Computed values

Crystal; Space group; Case; Functional; Remark; Result
SbS₂; C2/m; 2D sheet, 2-layer; HLE16; doubtful; IP 6.69 eV
HgZnTe₂; C222; neutral tellurium-on-zinc antisite (Te_Zn) (site 2 of 2), 24-site supercell, all Δμ = 0 relative to the elemental phases; DFT (r2SCAN); -; ΔEf 2.56 eV
Mn3Cu4Ge2; P-62m; Si substituting for Ge, 1 in 6; hybrid DFT (HSE06); -; "electronic density of states near the Fermi level (within about 0.4 eV) 0.232 states/eV per atom; degree of spin polarisation around EF -9.24 %; net μ_spin per cell 32.99 μ_B; highest spin magnetic moment among all atomic sites 3.896 μ_B"
cupric oxide (CuO); I4/m; neutral interstitial hydrogen atom (Hᵢ), simulation box of 32 atoms; hybrid DFT (HSE06); -; electronic density of states near the Fermi level (within about 0.4 eV) 0.364 states/eV per atom
MgZn₃C₄N₈; R3̄m; -; mBJ; -; hole eff. mass (directional harmonic avg.) 0.808 m0
Zn₂In₂O₅(112̄0) slab; R3m; 3.4-Å-thick slab; DFT (r2SCAN); -; E_surf 0.90 J m⁻²
Cs₄BeP₂; R3̄m; -; DFT (PBEsol); -; lowest zone-center optical phonon frequency (negative if imaginary) 37.42 1/cm
Li₂RhGa; F4̄3m; neutral lithium vacancy defect (Vac_Li) (next to 4 Ga and 4 Li), 32-site supercell, all Δμ = 0 relative to the elemental phases; hybrid DFT (HSE06); doubtful: it includes the strain energy of another functional's geometry; ΔEf 1.06 eV